At the ωB97M-V/SMD//B3LYP-D4 level, the aqueous oxidation of the Ge-Si bond of Ge(OH)-Si at a corner of a ten-atom cage cut from silicon and capped with H, as on a (111) face, with Si elsewhere (a cluster model of SiGe) by H2O2 (3 further explicit waters, etchant at 1 mol/L, multistep oxidation) (remark: this method missed its lab check) shows an electronic energy of the product complex relative to the separated reactants of -470.3 kJ/mol. According to ωB97M-V/SMD//B3LYP-D4, the wet-etch step in which aqueous OH⁻ and N(CH$_3$)$_4$⁺ together break the Si-Ge bond of the SiGe model SiH$_2$(OH)-GeH$_3$ (3 further explicit waters, etchant at 1 mol/L, its parts already together, associative path) (remark: this method missed its lab check) has an electronic energy of the product complex relative to the separated reactants of -153.8 kJ/mol.